Simulation summary

beryllium–xenon neutral-atom pair in isolation, lowest electronic state found, head-on collision, by centre-of-mass energy | scalar-relativistic LDA (remark: not checked against measurements) | distance of closest approach r0 at E = 1 eV 2.251 Å | distance of closest approach r0 at E = 3 eV 1.871 Å | distance of closest approach r0 at E = 10 eV 1.498 Å | distance of closest approach r0 at E = 30 eV 1.189 Å | distance of closest approach r0 at E = 100 eV 0.852 Å | distance of closest approach r0 at E = 300 eV 0.602 Å
HfO2 (polar orthorhombic Pca2₁) doped with Ca on 3.12% of the cation sublattice and charge-balanced by vacancies on 1.56% of O sites, clamped to the polar phase's (111) plane at -1% biaxial strain, in its own lowest orientation, one quasi-random Hf31CaO63 cell | r²SCAN+rVV10 (remark: not checked against measurements) | theoretical VBM–CBM gap (counting any defect levels) 4.1 eV
a-SiO2 (4.1 OH/nm²), MoCl5 adsorbed on a full inhibitor layer of 1,3-dimethylimidazol-2-ylidene (bound by IMe + H* → C5H9N2*; 0.7 per nm²), 1.45 nm² cell, gas at 10 Pa | transition-state theory on optB88-vdW//r²SCAN+rVV10 (remark: not checked against measurements; one patch of a glass that a learned potential made; the slab has a lower form; with estimated vibrations) | log10 of the equilibrium fractional coverage by the intact molecule at 400 °C, ignoring reactions 0.0
extra In atom in H-free amorphous silicon oxycarbide with 9% C, charge +1, mean over cells | r2SCAN (remark: the glass is a bond-switching model) | Bader charge of In at the start of migration 0.92 e | total spin moment at the initial state (IS) of the hop 0 Bohr magnetons | first-neighbor distance of In at the starting point of the migration path 2.74 Å | network deformation energy of the glass in the initial configuration of the diffusion hop 0.24 eV
dissociative electron ionisation of isolated VO(OH)3 (products: VO(OH)2, OH⁺, 2 e⁻) | B2GP-PLYP-D3(BJ)//ωB97X-D3(BJ) (remark: not checked against measurements) | thermodynamic threshold energy at 0 K 17.30 eV
tetragonal WSi2 (I4/mmm, no. 139), freestanding 0.39-nm-thick (001)-oriented thin film, 3 atomic layers, both faces Si-terminated and cut 1.29 Å above the next W layer | PBEsol + non-self-consistent spin-orbit coupling on rescaled r²SCAN geometries (remark: a lower magnetic state may have been missed) | density of states at the Fermi level 1.18 states/(eV atom)
Ir (Fm-3m), under a constant hydrostatic pressure of 8 GPa, in tension along [100], other stresses relaxed, stress and strain counted from the hydrostatic state | r2SCAN (remark: past the first instability in r2SCAN) | enthalpy per atom at 12.5% tensile strain relative to zero strain 290.0 meV/atom | enthalpy per atom at 15% tensile strain relative to zero strain 392.8 meV/atom | enthalpy per atom at 17.5% tensile strain relative to zero strain 501.1 meV/atom | enthalpy per atom at 20% tensile strain relative to zero strain 612.3 meV/atom | enthalpy per atom at 22.5% tensile strain relative to zero strain 724.3 meV/atom | enthalpy per atom at 25% tensile strain relative to zero strain 836.1 meV/atom
P-4m2 phase of Si3Ge in which boron substitutes for 12.5% of the germanium atoms (1.5×10²¹ dopants per cm³), ordered alloy, periodic array of neutral dopants, at the undoped r2SCAN lattice, no spin-orbit coupling | LAK on r²SCAN geometries (remark: not checked against measurements) | energy of the conduction valley at 0.33 of the way from Γ to Z relative to the band edge (undoped host) 0.156 eV | change on doping in the energy of the conduction valley at 0.33 of the way from Γ to Z relative to the band edge -0.019 eV
reaction Al(C2H5)(EtCp)* → Al(EtCp)* + C2H5* on Al/Ni-terminated NiAl(110) | rev-vdW-DF2 (remark: this method missed its lab check) | ETS − EIS, with the adsorbed reactant as initial state 0.24 eV
a-Si3N4 with 4.3 NH2/nm² and 4.3 NH/nm², reaction [C5H7O2]* + HfCp2Cl2 → Cl* + [C5H7O2]Hf(C5H5)2Cl (HfCp2Cl2 = dichlorobis(cyclopentadienyl)hafnium) at a full inhibitor layer of acetylacetone (enol) (bound by Hacac + NH2* → C5H7O2* + NH3; 3.4 per nm²), less one molecule per cell,, 1.16 nm² cell | rev-vdW-DF2//r²SCAN+rVV10 (remark: not checked against measurements; a spectator ligand has slipped on or left its metal; its edge-sharing tetrahedra may be unusually reactive; one patch of a glass that a learned potential made; the slab has a lower form) | reaction energy before product desorption, relative to the separated reactants -0.36 eV
dissociation of adsorbed NH2 into adsorbed NH and H on Cu(111) | r²SCAN+rVV10//rev-vdW-DF2 (remark: not checked against measurements) | energy change of the surface reaction, each species adsorbed on its own 0.29 eV
In2O3 with an amorphous structure, In atom (neighbours O at 2.08, 2.13, 2.16, 2.20 and 2.23 Å; nearest metal In at 3.08 Å; 4.96 Å from the defect) at an O vacancy holding one H (charge 0; as H on metal; the missing O was bonded to 3 In; nearest metals In at 2.1 Å, In at 2.5 Å, In at 2.5 Å, In at 3.3 Å and In at 3.6 Å) | HSE06 on r²SCAN geometries (remark: a learned potential made the glass; it may ionize in a larger cell; this form is never the stable one in HSE06) | Ns↑ − Ns↓ in the atom's PAW sphere 0.004 electrons | spin-up minus spin-down p occupancy of the atom's PAW sphere 0.002 electrons | local d spin magnetization in the PAW sphere 0.001 electrons